Simulation summary

HSE06+rVV10 on r2SCAN+rVV10 geometries run on one Pd atom on an ideal, vacancy-free hexagonal bilayer SiO2 film (free-standing) (remark: the same calculation in r2SCAN+rVV10 missed its lab check) finished: E_ads at the most favorable site, referenced to the isolated atom, positive for binding = 0.87 eV
RPBE on r2SCAN+rVV10 geometries run on one Nb atom on free-standing pristine monolayer 1T-HfS2 (remark: the same calculation in r2SCAN+rVV10 missed its lab check; may not be converged) finished: E_ads at the most favorable site, referenced to the isolated atom, positive for binding = 4.33 eV, penetration transition-state energy vs. free atom = -1.52 eV
DFT (r2SCAN) run on Cu (space group Fm-3m), Ru-Ru pair (Ru on Cu's site), 108-site supercell, 2.42 Å apart, on lattice sites 2.53 Å apart, sharing 4 host neighbours (remark: this method missed its lab check on indium's pairs in Cu and Ag; the interaction reaches far, so further shells and periodic images may matter) finished: pair binding energy (positive when binding is favorable) = 0.313 eV
DFT (r2SCAN) run on Mo (space group Im-3m), Al_Mo + O_i defect complex, supercell size: 108 sites (remark: not checked against measurements; the interaction reaches far, so further shells and periodic images may matter) finished: binding energy (most stable structure identified, positive for attraction and negative for repulsion) = 1.092 eV
rev-vdW-DF2 run on one Al atom on free-standing pristine monolayer 1H-TaS2 (remark: the same calculation in r2SCAN+rVV10 missed its lab check) finished: E_ads at the most favorable site, referenced to the isolated atom, positive for binding = 3.43 eV, penetration transition-state energy vs. free atom = -0.11 eV, energy at the most stable site relative to bulk Al = -0.09 eV, ETS for penetration vs. bulk Al = 3.24 eV
r2SCAN+rVV10 run on one Co adatom on unsupported graphene with one missing C atom, under 6% biaxial tension (remark: this method missed its lab check) finished: E_ads at the most favorable site, referenced to the isolated atom, positive for binding = 7.81 eV, penetration transition-state energy vs. free atom = -6.60 eV, energy at the most stable site relative to bulk Co = -2.92 eV, ETS for penetration vs. bulk Co = -1.71 eV, energy relative to an adatom on the pristine sheet at its deepest site = -6.40 eV, energy difference between the penetration transition state and an adatom on the pristine sheet, positive if the transition state is higher = -5.18 eV
RPBE on r2SCAN+rVV10 geometries run on single Co atom on suspended pristine single-layer h-BN, 6% biaxial tension applied (remark: the same calculation in r2SCAN+rVV10 missed its lab check) finished: E_ads at the most favorable site, referenced to the isolated atom, positive for binding = 0.27 eV, penetration transition-state energy vs. free atom = 2.07 eV
HSE06+rVV10 on r2SCAN+rVV10 geometries run on single Ag atom on freestanding monolayer h-BN with a divacancy (remark: the same calculation in r2SCAN+rVV10 missed its lab check) finished: E_ads at the most favorable site, referenced to the isolated atom, positive for binding = 4.21 eV, penetration transition-state energy vs. free atom = -4.12 eV, energy relative to an adatom on the pristine sheet at its deepest site = -4.03 eV, energy difference between the penetration transition state and an adatom on the pristine sheet, positive if the transition state is higher = -3.94 eV
rev-vdW-DF2 on r2SCAN+rVV10 geometries run on one antimony atom on an unsupported 1T-phase PtS2 monolayer with one sulfur vacancy on the upper side (remark: the same calculation in r2SCAN+rVV10 missed its lab check; may not be converged) finished: E_ads at the most favorable site, referenced to the isolated atom, positive for binding = 3.44 eV, penetration transition-state energy vs. free atom = -0.61 eV, energy relative to an adatom on the pristine sheet at its deepest site = -2.31 eV, energy difference between the penetration transition state and an adatom on the pristine sheet, positive if the transition state is higher = 0.53 eV
HSE06+rVV10 on r2SCAN+rVV10 geometries run on Ga/h-BN (one Ga atom, pristine unsupported monolayer) (remark: the same calculation in r2SCAN+rVV10 missed its lab check) finished: E_ads at the most favorable site, referenced to the isolated atom, positive for binding = 0.31 eV, penetration transition-state energy vs. free atom = 7.14 eV
rev-vdW-DF2 on r2SCAN+rVV10 geometries run on isolated Co atom on suspended defect-free single-layer 2H-WSe2, strained 4% biaxially in tension (remark: the same calculation in r2SCAN+rVV10 missed its lab check) finished: E_ads at the most favorable site, referenced to the isolated atom, positive for binding = 3.01 eV, penetration transition-state energy vs. free atom = -1.95 eV
rev-vdW-DF2 on r2SCAN+rVV10 geometries run on single Mo atom on freestanding pristine monolayer 1T-HfSe2 (remark: the same calculation in r2SCAN+rVV10 missed its lab check; may not be converged) finished: E_ads at the most favorable site, referenced to the isolated atom, positive for binding = 3.89 eV, penetration transition-state energy vs. free atom = -2.18 eV
RPBE on rev-vdW-DF2 geometries run on one Re atom on a free-standing 1H-TaS2 monolayer with a top-bottom S vacancy pair at the closest possible separation (remark: the same calculation in r2SCAN+rVV10 missed its lab check; a second code binds it more weakly) finished: E_ads at the most favorable site, referenced to the isolated atom, positive for binding = 5.70 eV, penetration transition-state energy vs. free atom = -3.11 eV
HSE06+rVV10 on r2SCAN+rVV10 geometries run on one Sn atom on free-standing graphene with a 555-777 divacancy (remark: the same calculation in r2SCAN+rVV10 missed its lab check) finished: E_ads at the most favorable site, referenced to the isolated atom, positive for binding = 2.69 eV, penetration transition-state energy vs. free atom = 4.94 eV, energy relative to an adatom on the pristine sheet at its deepest site = -2.23 eV, energy difference between the penetration transition state and an adatom on the pristine sheet, positive if the transition state is higher = 5.39 eV
r2SCAN+rVV10 run on single Ti adatom on a free-standing pristine 1H-MoSe2 monolayer (remark: this method missed its lab check; a lower state that displaces an atom of the sheet isn't counted) finished: E_ads at the most favorable site, referenced to the isolated atom, positive for binding = 2.46 eV, energy at the most stable site relative to bulk Ti = 2.42 eV
r2SCAN+rVV10 run on one tungsten atom on an unsupported 1T-phase TiS2 monolayer with one sulfur vacancy on the upper side (remark: this method missed its lab check) finished: E_ads at the most favorable site, referenced to the isolated atom, positive for binding = 6.24 eV, energy at the most stable site relative to bulk W = 2.12 eV, energy relative to an adatom on the pristine sheet at its deepest site = -0.82 eV
r2SCAN+rVV10 run on one Li atom on free-standing graphene with a single C vacancy, at 4% biaxial tension (remark: this method missed its lab check) finished: E_ads at the most favorable site, referenced to the isolated atom, positive for binding = 3.24 eV, penetration transition-state energy vs. free atom = -1.53 eV, energy at the most stable site relative to bulk Li = -1.62 eV, ETS for penetration vs. bulk Li = 0.09 eV, energy relative to an adatom on the pristine sheet at its deepest site = -1.48 eV, energy difference between the penetration transition state and an adatom on the pristine sheet, positive if the transition state is higher = 0.23 eV
rev-vdW-DF2 on r2SCAN+rVV10 geometries run on one Na atom on free-standing pristine monolayer 1H-MoS2, at 6% biaxial tension (remark: the same calculation in r2SCAN+rVV10 missed its lab check) finished: E_ads at the most favorable site, referenced to the isolated atom, positive for binding = 2.03 eV, penetration transition-state energy vs. free atom = 2.35 eV
DFT (r2SCAN) run on Al (space group Fm-3m), F_Al–F_Al pair (both F atoms off-center), 108-site supercell, 2.56 Å apart, on lattice sites 2.82 Å apart, sharing no host neighbours, one F beside 2 Al, one F beside 3 Al (remark: this method missed its lab check on indium's pairs in Cu and Ag; may include binding to the vacancy beside F; the interaction reaches far, so further shells and periodic images may matter) finished: pair binding energy (positive when binding is favorable) = 0.816 eV
PBEsol on rescaled r2SCAN geometries run on Ta (space group Im-3m), H-N pair (interstitial H and interstitial N), 108-site supercell, 3.74 Å apart, sharing 1 host neighbour, H beside 4 Ta, N beside 6 Ta (remark: not checked against measurements) finished: pair binding energy (positive when binding is favorable) = 0.032 eV
r2SCAN+rVV10 run on lone chromium (Cr) atom on free-standing monolayer h-BN with an isolated B vacancy, lattice stretched 6% in both in-plane directions (remark: this method missed its lab check) finished: E_ads at the most favorable site, referenced to the isolated atom, positive for binding = 9.34 eV, penetration transition-state energy vs. free atom = -8.87 eV, energy at the most stable site relative to bulk Cr = -5.59 eV, ETS for penetration vs. bulk Cr = -5.12 eV, energy relative to an adatom on the pristine sheet at its deepest site = -9.00 eV, energy difference between the penetration transition state and an adatom on the pristine sheet, positive if the transition state is higher = -8.53 eV
DFT (r2SCAN) run on CuAl2 (space group I4/mcm), pair of nitrogen and oxygen interstitials, solutes separated by 4.42 Å in a θ-phase supercell of 96 sites, no host atom adjacent to both, 4 Al next to N and 4 Al next to O (remark: not checked against measurements) finished: pair binding energy (positive when binding is favorable) = -0.071 eV
RPBE on r2SCAN+rVV10 geometries run on single Ga atom on a freestanding 1L graphene sheet with no defects (remark: the same calculation in r2SCAN+rVV10 missed its lab check; may not be converged) finished: E_ads at the most favorable site, referenced to the isolated atom, positive for binding = 0.48 eV, penetration transition-state energy vs. free atom = 8.92 eV
DFT (r2SCAN) run on NiAl (space group Pm-3m), O-O pair (O off-centre on a vacant Ni site), CsCl type structure, 108-site supercell, 2.52 Å apart, on lattice sites 4.05 Å apart, sharing 2 host neighbours, each O beside 4 Al and 1 Ni (remark: not checked against measurements; may include binding to the vacancy beside O; the interaction reaches far, so further shells and periodic images may matter) finished: pair binding energy (positive when binding is favorable) = 0.505 eV
HSE06+rVV10 on r2SCAN+rVV10 geometries run on Co single atom on pristine GaS monolayer, free-standing (remark: the same calculation in r2SCAN+rVV10 missed its lab check) finished: E_ads at the most favorable site, referenced to the isolated atom, positive for binding = 2.50 eV, penetration transition-state energy vs. free atom = -0.57 eV
RPBE on r2SCAN+rVV10 geometries run on one Mo atom on a free-standing 1H-MoS2 monolayer with a top-bottom S vacancy pair at the closest possible separation (remark: the same calculation in r2SCAN+rVV10 missed its lab check) finished: E_ads at the most favorable site, referenced to the isolated atom, positive for binding = 3.07 eV, penetration transition-state energy vs. free atom = -0.28 eV, energy relative to an adatom on the pristine sheet at its deepest site = -2.25 eV, energy difference between the penetration transition state and an adatom on the pristine sheet, positive if the transition state is higher = 0.54 eV
rev-vdW-DF2 on r2SCAN+rVV10 geometries run on one In atom on free-standing monolayer 1H-MoS2 with a vacancy of one Mo and all its six S neighbours (remark: the same calculation in r2SCAN+rVV10 missed its lab check; the empty opening is metastable) finished: E_ads at the most favorable site, referenced to the isolated atom, positive for binding = 6.09 eV, energy relative to an adatom on the pristine sheet at its deepest site = -4.82 eV
RPBE on r2SCAN+rVV10 geometries run on single Sb atom on freestanding pristine monolayer 1T-PtSe2 (remark: the same calculation in r2SCAN+rVV10 missed its lab check; may not be converged; a lower state that displaces an atom of the sheet isn't counted) finished: E_ads at the most favorable site, referenced to the isolated atom, positive for binding = 0.42 eV
RPBE on r2SCAN+rVV10 geometries run on single Hf adatom on a free-standing pristine 1H-MoS2 monolayer (remark: the same calculation in r2SCAN+rVV10 missed its lab check; a lower state that displaces an atom of the sheet isn't counted) finished: E_ads at the most favorable site, referenced to the isolated atom, positive for binding = 2.04 eV
r2SCAN+rVV10 run on one Nb adatom on free-standing monolayer h-BN with a tetravacancy (one N and its three neighbours removed) whose 6 rim atoms each hold one H (remark: this method missed its lab check; a lower state that displaces an atom of the sheet isn't counted) finished: E_ads at the most favorable site, referenced to the isolated atom, positive for binding = 0.96 eV, energy at the most stable site relative to bulk Nb = 5.80 eV, energy relative to an adatom on the pristine sheet at its deepest site = -0.04 eV
r2SCAN+rVV10 run on one Zn atom on free-standing monolayer 1H-MoS2 with two neighbouring S vacancies in the upper face (remark: this method missed its lab check) finished: E_ads at the most favorable site, referenced to the isolated atom, positive for binding = 1.05 eV, penetration transition-state energy vs. free atom = 2.43 eV, energy at the most stable site relative to bulk Zn = 0.63 eV, ETS for penetration vs. bulk Zn = 4.11 eV, energy relative to an adatom on the pristine sheet at its deepest site = -0.86 eV, energy difference between the penetration transition state and an adatom on the pristine sheet, positive if the transition state is higher = 2.62 eV
rev-vdW-DF2 run on one Pb atom on free-standing monolayer 1H-TaS2 with one S vacancy in the upper face (remark: the same calculation in r2SCAN+rVV10 missed its lab check) finished: E_ads at the most favorable site, referenced to the isolated atom, positive for binding = 3.48 eV, penetration transition-state energy vs. free atom = 2.32 eV, energy at the most stable site relative to bulk Pb = -0.33 eV, ETS for penetration vs. bulk Pb = 5.47 eV, energy relative to an adatom on the pristine sheet at its deepest site = 0.30 eV, energy difference between the penetration transition state and an adatom on the pristine sheet, positive if the transition state is higher = 6.10 eV